Relaxed structures from a DFT study of these cases:
- an N vacancy with added H near the interface of SiO2 on the polar faces of GaN
- an N vacancy near the interface of SiO2 on the polar faces of GaN

They can include metastable forms and reference structures, such as a clean host or a free molecule. Learned potentials proposed many of the starting structures, and made any amorphous part.

A periodic cell (Ga79H7N74O73Si33, charge -4), relaxed in r2SCAN:
266
Lattice="11.4786 0 0 -0.4415 11.4701 0 0.483 -0.349 25.1699" pbc="T T T"
N 2.297 8.887 0.379
N 8.466 7.245 0.465
N 9.386 4.22 0.647
N 5.416 8.056 0.639
N 4.605 11.154 0.555
N 6.257 4.916 0.7
N 3.232 5.765 0.67
N 0.123 6.513 0.678
N 1.893 0.506 0.817
N 1.02 3.508 0.816
N 10.72 9.612 0.786
N 7.73 10.399 0.785
N 10.323 1.233 0.869
N 7.208 1.964 0.854
N 4.12 2.76 0.936
Ga 8.023 5.475 1.25
Ga 1.89 7.1 1.243
Ga 10.264 7.78 1.234
Ga 4.073 9.391 1.2
Ga 3.731 0.919 1.345
Ga 11.126 4.775 1.344
Ga 5.007 6.244 1.349
Ga 7.204 8.591 1.308
Ga 1.04 10.129 1.315
Ga 6.765 0.155 1.371
Ga 8.982 2.475 1.423
Ga 2.773 4.036 1.429
Ga 0.57 1.748 1.494
Ga 5.892 3.224 1.509
Ga 9.459 10.931 1.471
N 8.071 5.535 3.223
N 1.915 7.087 3.206
N 10.265 7.822 3.205
N 7.199 8.584 3.245
N 4.103 9.362 3.185
N 6.765 0.169 3.315
N 3.697 0.935 3.307
N 11.156 4.76 3.285
N 5 6.295 3.279
N 1.037 10.119 3.256
N 0.592 1.725 3.4
N 8.962 2.482 3.359
N 5.887 3.232 3.411
N 2.779 4.021 3.351
N 9.422 10.897 3.379
Ga 3.23 5.82 3.947
Ga 0.139 6.563 3.877
Ga 8.52 7.305 3.915
Ga 5.424 8.091 3.914
Ga 2.364 8.852 3.917
Ga 10.751 9.594 3.926
Ga 1.929 0.427 3.96
Ga 10.296 1.216 4.024
Ga 7.207 1.943 4.017
Ga 4.105 2.723 4.001
Ga 1.01 3.522 4.001
Ga 9.388 4.282 3.96
Ga 6.329 5.04 3.975
Ga 7.645 10.361 3.966
Ga 4.561 11.117 3.958
N 0.162 6.555 5.823
N 1.921 0.44 5.897
N 7.201 1.954 5.947
N 4.112 2.736 5.939
N 1.011 3.51 5.926
N 9.392 4.283 5.899
N 6.323 5.038 5.912
N 3.25 5.81 5.884
N 8.533 7.32 5.864
N 5.446 8.08 5.873
N 2.376 8.858 5.867
N 10.768 9.628 5.857
N 7.655 10.368 5.905
N 4.574 11.127 5.912
N 10.299 1.212 5.956
Ga 2.779 4.037 6.547
Ga 11.159 4.796 6.548
Ga 1.915 7.075 6.522
Ga 10.325 7.841 6.473
Ga 1.048 10.127 6.543
Ga 6.784 0.164 6.598
Ga 3.683 0.935 6.555
Ga 0.604 1.713 6.574
Ga 8.963 2.5 6.574
Ga 5.891 3.257 6.584
Ga 8.074 5.551 6.581
Ga 5.008 6.309 6.589
Ga 7.206 8.59 6.555
Ga 4.138 9.343 6.574
Ga 9.425 10.87 6.56
N 1.927 7.078 8.45
N 10.359 7.875 8.371
N 3.686 0.942 8.496
N 0.614 1.71 8.524
N 8.948 2.509 8.499
N 5.891 3.264 8.528
N 2.757 4.048 8.47
N 11.142 4.796 8.48
N 8.051 5.563 8.527
N 5.013 6.299 8.546
N 7.214 8.588 8.5
N 4.163 9.34 8.534
N 1.079 10.145 8.485
N 9.434 10.874 8.496
N 6.805 0.16 8.55
Ga 10.276 1.218 9.086
Ga 4.083 2.768 9.069
Ga 0.995 3.536 9.135
Ga 0.146 6.6 9.113
Ga 8.612 7.354 9.061
Ga 2.363 8.837 9.136
Ga 4.579 11.153 9.141
Ga 1.942 0.432 9.201
Ga 7.203 1.966 9.188
Ga 9.373 4.295 9.191
Ga 3.227 5.814 9.18
Ga 5.498 8.051 9.249
Ga 10.797 9.615 9.156
Ga 7.703 10.326 9.245
Ga 6.308 5.032 9.295
H 8.984 7.547 10.572
N 4.004 2.781 10.948
N 10.242 1.271 10.991
N 0.13 6.617 10.997
N 7.165 1.929 11.142
N 0.928 3.525 11.089
N 9.286 4.352 11.109
N 3.188 5.802 11.095
N 2.374 8.839 11.076
N 10.876 9.693 11.067
N 4.566 11.163 11.114
N 5.453 8.043 11.249
N 7.766 10.24 11.195
N 1.969 0.473 11.275
N 6.183 4.942 11.306
Ga 4.134 9.354 11.522
Ga 0.515 1.714 11.558
Ga 11.084 4.887 11.648
Ga 6.851 0.08 11.736
Ga 3.778 1.065 11.739
Ga 5.742 3.111 11.722
Ga 9.539 10.91 11.701
Ga 8.924 2.534 11.78
Ga 2.709 4.035 11.758
Ga 1.843 7.046 11.796
Ga 1.096 10.1 11.848
Ga 4.874 6.277 11.945
Ga 7.898 5.699 12.013
Ga 10.304 7.916 11.985
Ga 7.351 8.241 12.16
O 4.857 2.038 13.22
O 10.732 -0.012 13.334
H 2.689 3.956 13.284
H 1.768 6.971 13.318
O 6.583 -0.115 13.502
O 8.97 1.967 13.525
O 11.114 5.111 13.454
O 8.401 4.969 13.618
O 1.426 9.708 13.611
O 4.713 6.302 13.812
O 7.198 8.931 13.862
Si 9.742 0.802 14.334
Si 9.802 5.223 14.353
Si 6.934 10.376 14.497
Si 4.908 2.411 14.804
O 6.064 3.564 14.919
Si 2.317 9.461 14.898
O 3.424 10.661 14.945
O 3.153 8.075 14.996
O 8.294 11.156 14.988
Si 3.864 6.626 15.135
O 9.716 6.639 15.219
O 3.451 2.931 15.28
O 2.701 5.483 15.394
O 10.608 1.506 15.536
O 9.929 4.11 15.519
O 5.293 1.201 15.801
O 5.939 10.243 15.801
O 0.92 3.404 15.879
Si 2.429 3.986 15.949
O 7.402 5.717 16.047
Si 4.582 11.084 15.992
Si 10.855 2.982 16.149
Si 6.808 4.197 16.207
O 1.448 9.536 16.259
Si 8.607 6.795 16.365
O 4.75 6.689 16.557
O 8.235 8.375 16.609
O 7.844 3.124 16.837
O 10.439 9.874 16.877
O 5.641 4.359 17.338
O 2.729 4.017 17.525
Si 0.445 9.591 17.481
Si 8.959 9.555 17.458
O 4.019 10.796 17.489
O 10.335 2.96 17.721
O 8.01 10.847 17.726
O 9.153 6.344 17.839
Si 5.277 5.853 17.857
Si 8.764 3.024 18.172
O 0.491 8.183 18.315
O 0.886 10.806 18.49
O 6.619 6.357 18.68
Si 2.75 4.813 18.902
Si 4.731 -0.206 19.003
Si 7.886 0.161 19.039
O 8.399 1.685 18.994
O 4.091 5.732 18.962
Si 8.157 5.886 19.033
O 9.309 9.08 18.982
O 6.296 0.121 19.143
O 8.362 4.274 19.147
O 1.454 5.773 19.062
O 3.926 1.181 19.262
Si 0.976 7.242 19.541
Si 1.101 -0.193 20.031
O 2.763 3.63 19.99
O 3.854 10.053 20.003
O 2.264 7.933 20.229
O 1.615 1.31 20.349
Si 3.062 2.079 20.305
Si 9.375 10.013 20.312
O 10.565 11.113 20.344
O 8.611 6.573 20.423
O 8.018 10.882 20.369
O 11.241 7.008 20.607
Si 2.753 9.308 20.931
O 1.465 10.287 21.017
Si 9.792 7.292 21.265
O 9.578 8.89 21.435
O 3.951 2.199 21.642
O 5.341 0.044 22.298
O 3.203 8.924 22.438
Si 4.839 1.485 22.777
O 9.662 6.731 22.795
O 5.742 8.977 23.334
O 6.064 2.252 23.509
O 9.809 2.255 23.547
O 4.921 4.477 23.456
O 11.074 4.608 23.48
O 2.339 5.093 23.498
O 1.084 7.686 23.471
O 8.365 4.404 23.561
O 6.993 6.598 23.609
O 7.798 -0.231 23.721
O 1.135 1.224 23.68
O 4.304 6.921 23.743
Si 2.259 8.731 23.771
O 8.358 8.673 23.753
O 1.644 10.247 23.82
Ga 5.609 10.713 23.756
O 9.922 10.697 23.755
O 3.704 1.067 23.917
Ga 6.609 4.02 23.946
Ga 0.764 5.923 23.908
Si 8.542 7.088 23.913
Si 9.8 3.79 24.001
Si 5.748 7.588 24.048
Ga 10.873 0.929 24.086
Si 3.789 5.403 24.054
Si 2.316 0.316 24.24
Si 8.462 10.205 24.194
H 11.152 9.382 24.94
H 7.663 1.584 24.999
H 1.516 3.101 24.964
H 4.671 2.438 25.092

A periodic cell (Ga79H7N74O73Si33, charge -3, net moment 1 μB), relaxed in r2SCAN:
266
Lattice="11.4786 0 0 -0.4415 11.4701 0 0.483 -0.349 25.1699" pbc="T T T"
N 2.301 8.89 0.405
N 8.466 7.248 0.469
N 5.417 8.056 0.649
N 4.603 11.154 0.565
N 9.385 4.223 0.657
N 6.256 4.922 0.704
N 3.228 5.772 0.679
N 0.121 6.517 0.683
N 1.894 0.505 0.826
N 1.02 3.512 0.817
N 10.717 9.61 0.789
N 7.729 10.396 0.789
N 10.323 1.233 0.868
N 7.205 1.966 0.854
N 4.119 2.768 0.933
Ga 8.022 5.476 1.247
Ga 1.885 7.099 1.248
Ga 10.263 7.781 1.235
Ga 4.08 9.39 1.202
Ga 3.73 0.927 1.336
Ga 11.127 4.777 1.344
Ga 5.004 6.244 1.349
Ga 7.206 8.593 1.304
Ga 1.033 10.133 1.314
Ga 6.768 0.155 1.364
Ga 8.982 2.474 1.417
Ga 2.771 4.039 1.427
Ga 0.57 1.751 1.487
Ga 5.891 3.228 1.502
Ga 9.459 10.932 1.468
N 8.07 5.538 3.216
N 1.912 7.09 3.206
N 10.264 7.823 3.201
N 7.202 8.582 3.236
N 4.104 9.361 3.181
N 6.766 0.166 3.305
N 3.697 0.935 3.296
N 2.779 4.024 3.347
N 11.157 4.766 3.282
N 4.997 6.298 3.273
N 1.038 10.115 3.253
N 0.595 1.728 3.391
N 8.962 2.483 3.351
N 5.886 3.233 3.402
N 9.427 10.896 3.374
Ga 3.229 5.823 3.946
Ga 0.134 6.568 3.886
Ga 8.519 7.306 3.919
Ga 5.43 8.09 3.913
Ga 2.365 8.853 3.92
Ga 10.751 9.59 3.931
Ga 1.929 0.427 3.952
Ga 10.298 1.218 4.014
Ga 7.206 1.943 4.005
Ga 4.104 2.724 3.993
Ga 1.008 3.524 3.998
Ga 9.388 4.284 3.955
Ga 6.326 5.042 3.97
Ga 7.648 10.359 3.96
Ga 4.561 11.121 3.95
N 0.15 6.568 5.824
N 8.527 7.32 5.849
N 1.922 0.438 5.881
N 10.304 1.218 5.937
N 7.2 1.955 5.925
N 4.107 2.736 5.922
N 1.012 3.516 5.915
N 9.393 4.288 5.883
N 6.315 5.045 5.893
N 3.244 5.821 5.873
N 5.452 8.088 5.855
N 2.378 8.858 5.855
N 10.767 9.618 5.855
N 7.655 10.367 5.886
N 4.573 11.127 5.89
Ga 3.685 0.93 6.549
Ga 2.783 4.046 6.537
Ga 11.158 4.805 6.54
Ga 1.905 7.081 6.534
Ga 10.294 7.838 6.52
Ga 1.052 10.123 6.542
Ga 9.426 10.874 6.539
Ga 6.782 0.163 6.585
Ga 0.611 1.715 6.562
Ga 8.961 2.503 6.554
Ga 5.89 3.262 6.566
Ga 8.07 5.561 6.588
Ga 5.007 6.322 6.586
Ga 7.217 8.585 6.581
Ga 4.144 9.342 6.576
N 10.315 7.872 8.408
N 6.799 0.17 8.518
N 3.69 0.935 8.477
N 0.628 1.717 8.506
N 8.952 2.498 8.469
N 5.88 3.258 8.495
N 2.767 4.061 8.452
N 11.148 4.803 8.465
N 8.043 5.536 8.5
N 5.013 6.316 8.527
N 1.916 7.081 8.452
N 7.229 8.596 8.494
N 4.168 9.338 8.507
N 1.089 10.143 8.469
N 9.444 10.887 8.461
Ga 4.08 2.764 9.049
Ga 10.283 1.22 9.052
Ga 1.008 3.553 9.11
Ga 9.37 4.293 9.145
Ga 0.122 6.62 9.114
Ga 10.797 9.618 9.121
Ga 1.955 0.422 9.182
Ga 7.198 1.972 9.162
Ga 6.304 5.035 9.249
Ga 3.236 5.834 9.181
Ga 2.393 8.84 9.166
Ga 7.703 10.34 9.194
Ga 4.581 11.128 9.159
Ga 5.52 8.08 9.267
Ga 8.572 7.32 9.375
N 3.987 2.783 10.921
N 10.285 1.275 10.954
N 0.061 6.658 11.011
N 10.882 9.709 11.029
N 7.173 1.969 11.11
N 0.953 3.55 11.062
N 9.335 4.272 11.064
N 3.206 5.841 11.092
N 2.413 8.839 11.066
N 7.776 10.383 11.137
N 4.577 11.17 11.088
N 1.974 0.465 11.247
N 5.591 8.072 11.217
N 6.169 4.921 11.255
Ga 0.558 1.73 11.459
Ga 11.101 4.893 11.636
Ga 6.816 0.142 11.719
Ga 3.794 1.05 11.696
Ga 5.716 3.103 11.696
Ga 2.737 4.072 11.749
Ga 10.059 7.961 11.669
Ga 9.574 10.942 11.683
Ga 8.953 2.478 11.761
Ga 1.829 7.092 11.797
Ga 1.119 10.062 11.839
Ga 7.936 5.38 11.917
Ga 4.932 6.345 11.932
Ga 4.182 9.344 11.862
Ga 7.47 8.559 12.045
H 7.579 6.861 12.44
O 4.844 2.049 13.189
O 10.753 -0.017 13.317
H 2.685 3.942 13.267
H 1.729 6.949 13.312
O 11.117 5.081 13.435
O 6.661 0.031 13.501
O 9.032 1.972 13.507
O 8.434 4.824 13.588
O 1.384 9.711 13.616
O 4.728 6.302 13.789
O 7.207 9.043 13.799
Si 9.784 0.804 14.331
Si 9.807 5.171 14.338
Si 6.947 10.463 14.485
Si 4.909 2.413 14.781
O 6.076 3.554 14.89
Si 2.315 9.459 14.881
O 3.155 8.076 14.989
O 3.388 10.687 14.967
O 8.324 11.193 15.013
Si 3.882 6.637 15.114
O 9.681 6.625 15.133
O 3.457 2.946 15.252
O 2.72 5.492 15.376
O 10.666 1.512 15.516
O 9.964 4.119 15.548
O 5.277 1.214 15.793
O 5.935 10.283 15.765
O 0.947 3.416 15.886
Si 2.453 4 15.941
O 7.411 5.702 16.007
Si 4.567 11.097 15.989
Si 10.891 2.978 16.157
Si 6.819 4.182 16.183
Si 8.611 6.785 16.32
O 1.448 9.506 16.252
O 4.772 6.691 16.534
O 8.253 8.368 16.574
O 7.86 3.113 16.813
O 10.449 9.873 16.891
O 5.657 4.356 17.316
Si 8.964 9.539 17.447
O 2.762 4.029 17.516
Si 0.46 9.582 17.48
O 4.038 10.797 17.496
O 10.353 2.931 17.719
O 8.007 10.825 17.724
Si 5.301 5.853 17.831
O 9.173 6.333 17.791
Si 8.777 3.01 18.151
O 0.501 8.184 18.336
O 0.918 10.796 18.487
O 6.648 6.356 18.647
Si 2.783 4.821 18.894
O 4.123 5.739 18.95
Si 4.749 -0.213 19.011
Si 7.898 0.152 19.034
O 8.406 1.676 18.98
Si 8.184 5.879 18.994
O 9.302 9.054 18.975
O 8.383 4.268 19.119
O 1.485 5.777 19.071
O 6.31 0.115 19.163
O 3.942 1.171 19.286
Si 0.995 7.239 19.552
Si 1.118 -0.194 20.02
O 2.795 3.634 19.982
O 3.879 10.043 20.014
O 1.612 1.32 20.335
Si 3.064 2.081 20.301
O 2.27 7.936 20.262
Si 9.385 9.995 20.297
O 10.585 11.084 20.334
O 8.638 6.554 20.394
O 8.039 10.879 20.366
O 11.263 6.994 20.626
Si 2.767 9.317 20.939
O 1.494 10.315 21.031
Si 9.801 7.28 21.25
O 9.58 8.876 21.43
O 3.925 2.199 21.664
O 5.348 0.053 22.303
O 3.211 8.941 22.461
Si 4.832 1.49 22.779
O 9.657 6.724 22.791
O 5.743 8.984 23.359
O 6.053 2.26 23.524
O 4.921 4.489 23.471
O 11.075 4.606 23.498
O 2.336 5.091 23.515
O 1.092 7.686 23.496
O 9.801 2.254 23.566
O 8.364 4.411 23.58
O 6.989 6.598 23.62
O 7.798 -0.223 23.743
O 1.138 1.228 23.696
O 4.297 6.932 23.76
Si 2.264 8.733 23.781
O 8.356 8.672 23.759
O 1.63 10.24 23.849
Ga 5.609 10.722 23.754
O 9.924 10.693 23.767
O 3.713 1.049 23.933
Ga 6.607 4.026 23.942
Ga 0.762 5.924 23.906
Si 8.543 7.087 23.906
Si 9.798 3.791 24.009
Ga 10.873 0.927 24.079
Si 3.786 5.412 24.061
Si 5.747 7.59 24.056
Si 2.317 0.312 24.246
Si 8.461 10.204 24.195
H 11.152 9.379 24.943
H 7.662 1.584 24.998
H 1.515 3.107 24.964
H 4.673 2.445 25.089

A periodic cell (Ga79H7N74O73Si33, charge -2), relaxed in r2SCAN:
266
Lattice="11.4786 0 0 -0.4415 11.4701 0 0.483 -0.349 25.1699" pbc="T T T"
N 2.295 8.878 0.416
N 8.457 7.236 0.483
N 4.59 11.141 0.581
N 9.373 4.211 0.671
N 6.245 4.909 0.722
N 3.218 5.759 0.694
N 0.112 6.507 0.693
N 5.406 8.039 0.665
N 1.884 0.495 0.833
N 1.008 3.499 0.826
N 10.707 9.598 0.8
N 7.716 10.382 0.805
N 10.31 1.222 0.88
N 7.192 1.954 0.871
N 4.106 2.754 0.948
Ga 10.252 7.768 1.238
Ga 4.069 9.377 1.211
Ga 3.718 0.914 1.345
Ga 11.116 4.765 1.345
Ga 8.01 5.464 1.254
Ga 1.876 7.088 1.252
Ga 7.194 8.579 1.312
Ga 1.024 10.123 1.313
Ga 6.755 0.143 1.373
Ga 8.969 2.462 1.425
Ga 2.758 4.026 1.434
Ga 4.992 6.23 1.361
Ga 0.557 1.738 1.492
Ga 5.877 3.214 1.514
Ga 9.447 10.922 1.471
N 8.053 5.527 3.231
N 1.899 7.077 3.217
N 10.25 7.81 3.213
N 4.088 9.349 3.198
N 6.747 0.154 3.321
N 3.68 0.923 3.312
N 11.14 4.75 3.289
N 4.98 6.284 3.291
N 7.183 8.57 3.252
N 1.024 10.104 3.258
N 0.576 1.712 3.401
N 8.943 2.471 3.366
N 5.866 3.221 3.419
N 2.761 4.009 3.358
N 9.408 10.884 3.382
Ga 0.122 6.549 3.88
Ga 8.503 7.294 3.919
Ga 5.408 8.077 3.917
Ga 2.346 8.842 3.924
Ga 10.737 9.584 3.923
Ga 1.911 0.415 3.957
Ga 10.279 1.205 4.02
Ga 7.186 1.931 4.014
Ga 4.083 2.712 4.005
Ga 0.99 3.509 4.001
Ga 9.372 4.272 3.957
Ga 6.309 5.027 3.976
Ga 3.211 5.804 3.953
Ga 7.63 10.35 3.961
Ga 4.543 11.11 3.961
N 0.139 6.544 5.823
N 1.9 0.426 5.892
N 10.275 1.202 5.949
N 7.172 1.942 5.939
N 4.081 2.724 5.941
N 0.985 3.499 5.921
N 9.37 4.28 5.892
N 6.297 5.03 5.909
N 3.223 5.796 5.888
N 8.509 7.314 5.864
N 5.419 8.072 5.872
N 2.353 8.847 5.87
N 10.75 9.616 5.852
N 7.629 10.357 5.897
N 4.549 11.116 5.912
Ga 1.89 7.063 6.527
Ga 10.304 7.832 6.473
Ga 1.027 10.119 6.549
Ga 9.402 10.857 6.546
Ga 6.76 0.154 6.594
Ga 3.655 0.922 6.562
Ga 0.584 1.701 6.567
Ga 8.935 2.494 6.554
Ga 5.862 3.247 6.578
Ga 2.746 4.023 6.558
Ga 11.14 4.781 6.552
Ga 8.049 5.543 6.576
Ga 4.981 6.297 6.59
Ga 7.181 8.582 6.552
Ga 4.113 9.334 6.579
N 1.9 7.065 8.449
N 10.337 7.865 8.367
N 6.775 0.15 8.542
N 3.655 0.928 8.499
N 0.589 1.691 8.504
N 8.911 2.509 8.467
N 5.856 3.254 8.514
N 2.713 4.031 8.48
N 11.124 4.775 8.48
N 8.021 5.559 8.514
N 4.979 6.284 8.541
N 7.185 8.579 8.49
N 4.136 9.331 8.534
N 1.054 10.139 8.487
N 9.408 10.855 8.474
Ga 10.243 1.215 9.038
Ga 4.051 2.759 9.072
Ga 0.118 6.582 9.113
Ga 8.585 7.346 9.053
Ga 2.332 8.823 9.136
Ga 4.551 11.146 9.145
Ga 1.907 0.43 9.221
Ga 7.173 1.964 9.172
Ga 0.954 3.494 9.175
Ga 9.346 4.29 9.176
Ga 3.191 5.795 9.19
Ga 5.471 8.035 9.241
Ga 10.773 9.606 9.156
Ga 7.679 10.319 9.234
Ga 6.279 5.017 9.289
H 8.945 7.56 10.558
N 10.169 1.273 10.911
N 3.969 2.775 10.944
N 0.094 6.602 10.992
N 7.124 1.934 11.115
N 0.867 3.448 11.132
N 9.252 4.359 11.084
N 3.142 5.778 11.102
N 2.348 8.825 11.07
N 10.861 9.702 11.076
N 4.54 11.152 11.124
N 5.431 8.026 11.231
N 7.748 10.247 11.182
N 1.939 0.466 11.265
N 6.157 4.934 11.288
Ga 4.112 9.334 11.476
Ga 11.054 4.86 11.648
Ga 9.521 10.942 11.639
Ga 6.834 0.091 11.725
Ga 3.749 1.065 11.736
Ga 0.409 1.612 11.664
Ga 8.884 2.547 11.73
Ga 5.705 3.107 11.724
Ga 2.653 4.003 11.773
Ga 1.805 7.031 11.804
Ga 4.842 6.256 11.939
Ga 1.094 10.098 11.861
Ga 7.871 5.684 12.007
Ga 10.272 7.911 11.973
Ga 7.33 8.22 12.168
O 10.971 0.321 13.169
O 4.844 2.049 13.213
H 2.656 3.913 13.295
H 1.72 7.005 13.324
O 11.103 5.13 13.438
O 6.657 -0.026 13.499
O 9.014 2.042 13.483
O 8.399 4.983 13.605
O 1.499 9.785 13.616
O 4.737 6.285 13.791
O 7.142 8.956 13.833
Si 9.857 0.909 14.253
Si 9.797 5.246 14.348
Si 7.022 10.429 14.448
O 8.504 11.107 14.738
Si 4.918 2.44 14.803
O 6.08 3.588 14.897
O 3.192 8.08 14.924
Si 2.395 9.487 14.899
O 3.552 10.64 14.934
Si 3.896 6.635 15.119
O 9.721 6.67 15.192
O 3.461 2.96 15.273
O 2.723 5.508 15.377
O 10.636 1.56 15.523
O 9.933 4.144 15.517
O 5.31 1.241 15.805
O 6.1 10.373 15.806
O 0.935 3.452 15.87
Si 2.448 4.019 15.949
O 7.426 5.741 16.035
Si 4.68 11.115 15.996
Si 10.876 3.035 16.156
Si 6.825 4.221 16.193
O 1.539 9.554 16.266
Si 8.631 6.82 16.361
O 4.78 6.722 16.532
O 8.285 8.407 16.605
O 7.858 3.146 16.825
O 10.522 9.856 16.867
O 5.654 4.391 17.317
O 2.744 4.053 17.522
Si 0.524 9.582 17.485
Si 9.041 9.562 17.462
O 4.106 10.79 17.481
O 10.352 2.995 17.718
O 8.127 10.885 17.705
Si 5.305 5.887 17.839
O 9.181 6.364 17.831
Si 8.777 3.053 18.164
O 0.564 8.172 18.314
O 0.953 10.792 18.504
O 6.647 6.391 18.659
Si 2.796 4.834 18.907
O 4.119 5.777 18.942
Si 4.806 -0.228 19.006
Si 7.959 0.175 19.02
O 8.425 1.712 18.985
Si 8.178 5.91 19.023
O 9.383 9.09 18.988
O 6.372 0.088 19.132
O 8.371 4.299 19.139
O 1.491 5.77 19.12
O 4.001 1.156 19.29
Si 1.013 7.246 19.567
Si 1.167 -0.177 20.034
O 2.866 3.637 19.977
O 3.928 10.025 20.005
O 1.658 1.342 20.315
Si 3.119 2.081 20.294
O 2.281 7.951 20.279
Si 9.436 10.023 20.319
O 8.629 6.59 20.42
O 8.092 10.908 20.357
O 10.64 11.104 20.375
O 11.261 7.028 20.623
Si 2.809 9.325 20.947
O 1.561 10.352 21.046
Si 9.806 7.305 21.267
O 9.589 8.901 21.455
O 3.96 2.198 21.667
O 5.348 0.041 22.317
O 3.23 8.94 22.474
Si 4.839 1.479 22.794
O 9.664 6.729 22.803
O 5.741 8.97 23.38
O 4.915 4.472 23.488
O 11.069 4.596 23.515
O 2.328 5.071 23.53
O 1.102 7.671 23.498
O 6.056 2.244 23.553
O 9.785 2.244 23.581
O 8.359 4.412 23.598
O 6.983 6.583 23.633
O 1.127 1.214 23.706
O 7.789 -0.233 23.763
O 4.289 6.917 23.774
Si 2.27 8.723 23.783
O 8.346 8.658 23.776
Ga 5.602 10.708 23.767
O 9.915 10.68 23.788
O 3.705 1.042 23.938
Ga 0.758 5.914 23.911
Si 8.538 7.073 23.915
O 1.628 10.225 23.86
Si 9.79 3.781 24.021
Ga 6.603 4.014 23.953
Ga 10.862 0.917 24.086
Si 3.778 5.395 24.072
Si 5.741 7.573 24.069
Si 2.311 0.301 24.249
Si 8.45 10.19 24.208
H 7.645 1.573 25.016
H 1.505 3.094 24.973
H 11.139 9.369 24.954
H 4.662 2.432 25.103
